Calculated properties

Task: estimate the DFT (r2SCAN) result for Nb4VGeB2 in I4/mcm.
Answer: theoretical density 7.77 g cm⁻³, formation energy with respect to competing phases -26 meV atom⁻¹, cohesive energy per atom 6.54 eV/atom and total density of states (TDOS) at E_F 0.43 per eV per atom

Q: What does DFT (r2SCAN) give for Ru5CoZr2B2 in P4/mbm?
A: The net magnetic moment μ is 0.31 μB per atom.

Q: What does r2SCANh give for zinc-blende MgSe?
A: The computed bandgap energy is 3.87 eV.
As measured, it has a band gap of 4.05 eV (zinc blende, 300 K).

Q: What does r2SCAN+rVV10 give for MnK4O3I2 in C2/m?
A: The volume per atom is 27.4 Å3/atom.

Q: What does r2SCAN+U+rVV10 give for MoK3Cl5 in Cmcm?
A: The theoretical density is 2.70 g cm⁻³ and the formation energy with respect to competing phases is 151 meV atom⁻¹.

Q: What does r2SCAN+rVV10 give for Ta2Sn2O3F8 in P-1?
A: The computed bandgap energy is 3.60 eV.

Q: What does DFT (PBEsol) give for BaAlBO4 in R3?
A: The computed bandgap energy is 4.44 eV.

Task: estimate the a learned potential, which relaxed it where DFT didn't result for AlBaF5 in P41.
Answer: volume of the structure optimised with an ML potential alone 14.38 Å3/atom, formation energy from geometry optimization with a machine learning interatomic potential alone -4.048 eV/atom and E_hull (ML potential only, no DFT relaxation) 59 meV atom⁻¹

Task: estimate the DFT (PBE) result for Re2CdLi2N6 in R3.
Answer: heat of formation 0.01 eV/atom

Q: What does DFT (r2SCAN) give for Mn2Rh3Ge in P-3m1?
A: The net magnetic moment μ is 1.52 μB per atom.

Task: estimate the hybrid DFT (HSE06) result for FeMnAc2O6 in P-1.
Answer: heat of formation -2.74 eV/atom

Task: estimate the DFT (PBE) result for Zn2Au3Na in P6/mmm.
Answer: computed bandgap energy 0.00 eV

Task: estimate the DFT (r2SCAN) result for Pt3Ti2Sc3C in P63/mcm (remark: the magnetic order is undecided).
Answer: largest atomic magnetic moment 0.36 μ_B, volume magnetization μ_0M 0.08 T, abs((N_↑ − N_↓)/(N_↑ + N_↓)) at E_F 9 % and E(lowest non-FM order) − E(FM) 2 meV per magnetic atom

Q: What does DFT (PBE) give for BiAuLi2 in F-43m?
A: The theoretical density is 8.86 g cm⁻³, the formation energy with respect to competing phases is 17 meV atom⁻¹, the cohesive energy per atom is 2.64 eV/atom and the total density of states (TDOS) at E_F is 0.13 per eV per atom.

Task: estimate the DFT (r2SCAN) result for Mo3S4 in Cm.
Answer: theoretical density 5.40 g cm⁻³, formation energy with respect to competing phases 137 meV atom⁻¹, cohesive energy per atom 4.80 eV/atom and total density of states (TDOS) at E_F 0.25 per eV per atom
Experimentally, Mo3S4 (R-3) has a density of 5.2 g/cm³ (X-ray density from lattice parameters).

Q: What does HSEsol give for Bi2Mg2KCs in P4/nmm?
A: The heat of formation is -0.60 eV/atom.